DFT results

h-BN-like AlN with 8.33% B substitution on the cation sublattice, layers constrained to be planar, film constrained in plane to the (0001) net of the wurtzite phase, equibiaxial strain -2%, alloy modeled by one Al44B4N48 SQS by r²SCAN+rVV10 (remark: the same calculation in HSE06 missed its lab check) => theoretical bandgap (counting any defect levels) 4.47 eV